Computed values

[HSE06] N2O3Ti3 (space group #8): calculated energy band gap = 2.84 eV
[r²SCAN+rVV10] UOIBr (space group Pc): distance to the convex hull = 0.0 meV/atom, atomization energy per atom = 5.17 eV/atom, crystallographic density D_x = 7.41 g cm⁻³, formation energy with SOC = -2.222 eV/atom